Computed values

Ti6InBi (Pm-3), (211) surface; RPBE; adsorption energy of atomic hydrogen at the GGA-RPBE level -1.00 eV; RPBE-calculated adsorption energy E_ads for OH -2.163 eV; RPBE adsorption energy difference ΔE_H − ΔE_OH 1.17 eV
BiCu₂RaSb(111) (P4/nmm, No. 129); RPBE; adsorption energy of atomic hydrogen at the GGA-RPBE level 0.17 eV; adsorption energy of atomic sulfur at the GGA-RPBE level -0.71 eV; hydrogen adsorption energy minus sulfur adsorption energy calculated with the RPBE functional 0.88 eV
AuPt₂ (P3̄m1, No. 164); RPBE; adsorption energy of atomic hydrogen at the GGA-RPBE level -0.44 eV
In3GaSb4 (I-42m), (102) surface; RPBE (remark: relaxed again to a volume 9% larger than its try's); adsorption energy of atomic hydrogen at the GGA-RPBE level 0.79 eV; RPBE-calculated adsorption energy E_ads for OH 0.58 eV; RPBE adsorption energy difference ΔE_H − ΔE_OH 0.21 eV
ThGe2 (Cmmm), (130) surface; RPBE; adsorption energy of atomic hydrogen at the GGA-RPBE level -0.29 eV; RPBE-calculated adsorption energy E_ads for OH -1.61 eV; RPBE adsorption energy difference ΔE_H − ΔE_OH 1.33 eV
PrNiSn2 (Cmcm), (131) surface; RPBE; adsorption energy of atomic hydrogen at the GGA-RPBE level -0.04 eV; adsorption energy of atomic sulfur at the GGA-RPBE level -1.30 eV; hydrogen adsorption energy minus sulfur adsorption energy calculated with the RPBE functional 1.26 eV
AlCo₃Mn₂(010) (Cmmm, No. 65), slab: large; RPBE; adsorption energy of atomic hydrogen at the GGA-RPBE level -0.67 eV; adsorption energy of atomic nitrogen at the GGA-RPBE level -1.15 eV; hydrogen adsorption energy minus nitrogen adsorption energy calculated with the RPBE functional 0.47 eV
stannite CdCu₂GeTe₄(102); RPBE (remark: relaxed again to a volume 9% larger than its try's); adsorption energy of atomic hydrogen at the GGA-RPBE level -0.25 eV; RPBE-calculated adsorption energy E_ads for CO -0.44 eV; RPBE adsorption energy difference ΔE_H − ΔE_CO 0.20 eV
IrUSi(101) (Pnma, No. 62); RPBE; adsorption energy of atomic hydrogen at the GGA-RPBE level -0.37 eV; RPBE-calculated adsorption energy E_ads for CO -1.351 eV; RPBE adsorption energy difference ΔE_H − ΔE_CO 0.98 eV
AlPt₆La₂(0001) (P3̄m1, No. 164); RPBE; adsorption energy of atomic hydrogen at the GGA-RPBE level -0.06 eV
AgAuZn2 (Fm-3m), (110) surface; RPBE; adsorption energy of atomic hydrogen at the GGA-RPBE level 0.28 eV; RPBE-calculated adsorption energy E_ads for OH -0.08 eV; RPBE adsorption energy difference ΔE_H − ΔE_OH 0.36 eV
Sn₄Co(010) (Ccce, No. 68); RPBE; adsorption energy of atomic hydrogen at the GGA-RPBE level 0.43 eV; RPBE-calculated adsorption energy E_ads for OH 0.32 eV; RPBE adsorption energy difference ΔE_H − ΔE_OH 0.11 eV
Hf4NbN5 (I4/m), (310) surface; RPBE; adsorption energy of atomic hydrogen at the GGA-RPBE level -0.549 eV
Ta₃TiB₄(001) (Pmm2, No. 25); RPBE; adsorption energy of atomic hydrogen at the GGA-RPBE level -0.883 eV
A15 V3Pd (Pm-3n), (100) surface; RPBE; adsorption energy of atomic hydrogen at the GGA-RPBE level -0.78 eV
TiNi₂Si(110) (Fm3̄m, No. 225); RPBE; adsorption energy of atomic hydrogen at the GGA-RPBE level -0.69 eV; RPBE-calculated adsorption energy E_ads for OH -1.39 eV; RPBE adsorption energy difference ΔE_H − ΔE_OH 0.69 eV